{"formula": "a-HfO₂ with a surface OH coverage of 6.7 per nm²", "case": "reaction O-H* + Hf(NMe2)4 → O-Hf(NMe2)3* + HNMe2 (Hf(NMe2)4 = tetrakis(dimethylamido)hafnium) at a full inhibitor layer of pinacolborane (bound by HBpin + H* → BC6H12O2* + H2; 3.3 per nm²), 1.19 nm² cell, gas at 10 Pa", "xc": "transition-state theory on ωB97M-V//r2SCAN+rVV10", "remark": "not checked against measurements; from a constrained structure, not a true saddle; one patch of a glass that a learned potential made; with estimated vibrations", "lg(k/s⁻¹) for the reaction starting from the adsorbed state, 250 °C": -48.5}
{"formula": "a-SiO₂ with a surface OH coverage of 4.1 per nm²", "case": "reaction O-H* + Ir(MeCp)(chd) → O-Ir(MeCp)(chd·H)* (Ir(MeCp)(chd) = (1,3-cyclohexadiene)(methylcyclopentadienyl)iridium) at a full inhibitor layer of (dimethylamino)trimethylsilane (bound by SiMe3(NMe2) + H* → SiC3H9* + C2H7N; 2.8 per nm²), less one molecule per cell,, 1.45 nm² cell, gas at 10 Pa", "xc": "transition-state theory on HSE06-D3(BJ)//r2SCAN+rVV10", "remark": "not checked against measurements; one patch of a glass that a learned potential made; the slab has a lower form; with estimated vibrations", "lg(k/s⁻¹) for the reaction starting from the adsorbed state, 250 °C": -9.3}
{"formula": "pristine (100) surface of TiN", "case": "reaction Ru(cymene)(chd) → Ru(cymene)* + chd* (Ru(cymene)(chd) = (1,3-cyclohexadiene)(p-cymene)ruthenium) at a full inhibitor layer of acetylacetone (enol) (bound by Hacac → C5H7O2* + ½ H2; 3.4 per nm²), 1.78 nm² cell, gas at 10 Pa", "xc": "transition-state theory on rev-vdW-DF2//r2SCAN+rVV10", "remark": "not checked against measurements; a surface atom is drawn up, over an unknown barrier; from a constrained structure, not a true saddle; its electronic state is in doubt; with estimated vibrations", "lg(k/s⁻¹) for the reaction starting from the adsorbed state, 250 °C": -56.3}
{"formula": "clean ruthenium (0001) surface", "case": "reaction [C6H6N]* + Hf(MeCp)2Me2 → Me* + [C6H6N]Hf(MeCp)2Me* (Hf(MeCp)2Me2 = dimethylbis(methylcyclopentadienyl)hafnium) at a full inhibitor layer of aniline (bound by aniline → C6H6N* + ½ H2; 1.9 per nm²), less one molecule per cell,, 1.57 nm² cell, gas at 10 Pa", "xc": "transition-state theory on optB88-vdW//r2SCAN+rVV10", "remark": "not checked against measurements; from a constrained structure, not a true saddle; the true top may be higher; with estimated vibrations", "lg(k/s⁻¹) for the reaction starting from the adsorbed state, 250 °C": 9.1}